Calculations on an O atom (neighbours In at 2.12 Å (which has 4 O), In at 2.15 Å (5 O), Zn at 2.15 Å (4 O); 2.22 Å from the defect) at an O vacancy (charge +2; the missing O was bonded to 1 In, 1 Ga and 1 Zn; nearest metals In at 1.8 Å, Zn at 2.1 Å, Ga at 2.5 Å, Zn at 2.8 Å and Zn at 3.1 Å) in amorphous InGaZnO4 with a low mass density of 5.24 g cm⁻³ with LAK on r2SCAN geometries (remark: such values missed their lab check; a learned potential made the glass; includes a lasting rearrangement of the glass; the sign means little, as η is near 1) yield a NQCC C_Q for ¹⁷O of -4.59 MHz and an EFG tensor asymmetry of 0.83.